Computed values

Li2TeO4 (space group Cmcm) / PBEsol / average electron effective mass: 0.53 m0